Simulation summary

| compound | case | theory | remark | result |
|---|---|---|---|---|
| a-Al2O3 (7.2 OH/nm²) | surface Al atom (bonded to 4 O, and to N of the adsorbate; 1.7 Å below the adsorbate-free surface's top heavy atom) beside intact adsorbed Zr(NEtMe)4, surface concentration Γ = 0.45 nm⁻² | HSE06 ΔSCF on r²SCAN+rVV10 geometries | its lab check passed, but had no case like this; one small patch, and a learned potential made the glass; the surface is metastable, as it has a lower form; its calibration, in a metal, may not carry over; at best metastable, as a reacted form is lower; a bond of the surface opens | binding energy Eb of the aluminum 2p3/2 level with respect to the vacuum level of the surface without adsorbates (calibrated to one measured line) 79.53 eV |
| uncovered (111) face of aluminum | surface Al atom (bonded to 3 Al, and to 5 C and Pt of the adsorbate; 2.3 Å above the adsorbate-free surface's top heavy atom) beside reacted Pt(MeCp)Me3 (split into C3H9Pt (on Al) and C6H7 (on Al)), surface concentration Γ = 0.91 nm⁻² | r²SCAN ΔSCF on r²SCAN+rVV10 geometries | its lab check passed, but had no case like this; other products may be lower | Al 2p3/2 core-level binding energy (CLBE, Fermi-level reference, aligned to one measured peak) 73.56 eV; Al 2p3/2 CLS relative to the substrate component 0.91 eV; initial-state contribution to the Al 2p3/2 core-level shift relative to the substrate peak 0.76 eV; Al 2p3/2 final-state shift vs. the substrate line 0.15 eV |